Calculated properties

orthorhombic ordered Na0.5Li0.5CuO (Immm) was studied in PBEsol (remark: doubtful: the cell and its end members may not have kept one structure), where its LiCuO–NaCuO mixing energy (I4/mmm endmembers as reference) equals 46.28 meV atom⁻¹.